DFT results

[r2SCAN+SOC] Ga₂Lu (No. 191): ΔE_f = -0.63 eV/atom